Calculated properties

* Al2Ga4P5As (P1, No. 1): DFT-r2SCAN reciprocal of the direction-averaged inverse hole effective mass 0.259 m_0, Hill-averaged shear modulus GH 53.98 GPa, VRH Young's modulus 133.9 GPa, E_mix (ref. Ga6P5As and Al6P5As, both C2) 4.593 meV/atom, Voigt-Reuss-Hill Poisson ratio ν_VRH 0.240, hardness (Vickers, empirical estimate) 8.150 GPa